Simulation summary

compound	space group	theory	modulus of rigidity [GPa]	elastic modulus [GPa]	Poisson's ratio (μ)	calculated density [g cm⁻³]	bulk modulus of elasticity [GPa]	universal anisotropy
vanadium molybdenum germanide (V3Mo3Ge2)	R32	r2SCAN	126	320	0.27	8.64	229	0.09
La3AuSiSe7	P6_3	r²SCAN+rVV10	31.2	79.9	0.28	6.44	60.4	0.02